DFT results

With r2SCAN meta-GGA, we obtain for LiTaO3 (space group R3c, rhombohedral) (LiNbO3-type structure, in hydrostatic tension) a σ_hyd (tensile, mean linear strain 6%) of 10.5 GPa and a σ_hyd (tensile, mean linear strain 8%) of 10.2 GPa.
With RPBE, we obtain for Si (space group Fd-3m, cubic) (hydrostatic tensile loading) a σ_hyd (tensile, mean linear strain 0.8%) of 1.93 GPa, a σ_hyd (tensile, mean linear strain 2%) of 4.44 GPa, a σ_hyd (tensile, mean linear strain 4%) of 7.71 GPa, a σ_hyd (tensile, mean linear strain 6%) of 10.0 GPa, a σ_hyd (tensile, mean linear strain 8%) of 11.6 GPa and a σ_hyd (tensile, mean linear strain 10%) of 12.6 GPa.
With r2SCAN meta-GGA, we obtain for MoSi2 (space group I4/mmm, tetragonal) (C11b-type structure, under isotropic tensile stress) a σ_hyd (tensile, mean linear strain 12%) of 32.7 GPa and a σ_hyd (tensile, mean linear strain 14%) of 32.0 GPa.
With RPBE, we obtain for Ir (space group Fm-3m, cubic) (hydrostatic tensile loading) a σ_hyd (tensile, mean linear strain 0.8%) of 7.46 GPa, a σ_hyd (tensile, mean linear strain 2%) of 16.9 GPa, a σ_hyd (tensile, mean linear strain 4%) of 28.7 GPa and a σ_hyd (tensile, mean linear strain 6%) of 36.6 GPa.
With GGA-PBEsol, we obtain for Ta (space group Im-3m) (in hydrostatic tension) (remark: past the first instability in r2SCAN) a σ_hyd (tensile, mean linear strain 20%) of 38.0 GPa and a σ_hyd (tensile, mean linear strain 22%) of 37.2 GPa.
With r2SCAN meta-GGA, we obtain for Al2O3 (space group R-3c, rhombohedral) (corundum-type, hydrostatic tensile loading) a σ_hyd (tensile, mean linear strain 0.8%) of 5.86 GPa, a σ_hyd (tensile, mean linear strain 2%) of 13.6 GPa, a σ_hyd (tensile, mean linear strain 4%) of 24.0 GPa, a σ_hyd (tensile, mean linear strain 6%) of 31.8 GPa and a σ_hyd (tensile, mean linear strain 8%) of 37.5 GPa.
Calculations on Ga2O3 (space group C2/m, monoclinic) (β-gallia-type structure, axes b < c < a, β = 104°, in hydrostatic tension) with GGA-PBEsol (remark: past the peak, where the crystal may have given way; past the first instability in r2SCAN) yield a σ_hyd (tensile, mean linear strain 5%) of 5.06 GPa.
Calculations on RuAl (space group Pm-3m, cubic) (hydrostatic tensile loading) with GGA-PBEsol yield a σ_hyd (tensile, mean linear strain 0.8%) of 4.98 GPa, a σ_hyd (tensile, mean linear strain 2%) of 11.4 GPa, a σ_hyd (tensile, mean linear strain 4%) of 19.9 GPa, a σ_hyd (tensile, mean linear strain 6%) of 26.0 GPa, a σ_hyd (tensile, mean linear strain 8%) of 30.3 GPa and a σ_hyd (tensile, mean linear strain 10%) of 33.1 GPa.
With GGA-PBEsol, we obtain for TiN (space group Fm-3m, cubic) (hydrostatic tensile loading) a σ_hyd (tensile, mean linear strain 0.8%) of 6.83 GPa, a σ_hyd (tensile, mean linear strain 2%) of 15.7 GPa and a σ_hyd (tensile, mean linear strain 4%) of 27.5 GPa.
With GGA-PBEsol, we obtain for Rh (space group Fm-3m, cubic) (hydrostatic tensile loading) (remark: past the first instability in r2SCAN) a σ_hyd (tensile, mean linear strain 10%) of 40.0 GPa, a σ_hyd (tensile, mean linear strain 12%) of 41.1 GPa, a σ_hyd (tensile, mean linear strain 14%) of 41.2 GPa, a σ_hyd (tensile, mean linear strain 16%) of 40.4 GPa and a σ_hyd (tensile, mean linear strain 18%) of 39.2 GPa.
Calculations on W (space group Im-3m, cubic) (hydrostatic tensile loading) with RPBE (remark: past the first instability in r2SCAN) yield a σ_hyd (tensile, mean linear strain 12%) of 47.4 GPa, a σ_hyd (tensile, mean linear strain 14%) of 48.5 GPa, a σ_hyd (tensile, mean linear strain 16%) of 48.6 GPa, a σ_hyd (tensile, mean linear strain 18%) of 48.0 GPa and a σ_hyd (tensile, mean linear strain 20%) of 46.8 GPa.
With RPBE, we obtain for CoSi2 (space group Fm-3m, cubic) (fluorite structure, under hydrostatic tensile loading) a σ_hyd (tensile, mean linear strain 0.8%) of 3.89 GPa, a σ_hyd (tensile, mean linear strain 2%) of 8.89 GPa, a σ_hyd (tensile, mean linear strain 4%) of 14.9 GPa, a σ_hyd (tensile, mean linear strain 6%) of 18.7 GPa, a σ_hyd (tensile, mean linear strain 8%) of 21.4 GPa and a σ_hyd (tensile, mean linear strain 10%) of 23.3 GPa.